Simulation summary

EV93 predicts that the (101) surface of Y2Ti2O5S2 (I4/mmm) (11.1 Å film) has a conduction band minimum below the vacuum level of 3.18 eV.
r2SCAN+D4 gives Hg$_{2}$Zn$_{2}$STe$_{3}$ (Cm) (remark: doubtful: the gap is so narrow that the bands may be inverted) an average electron effective mass of 0.04 m_e.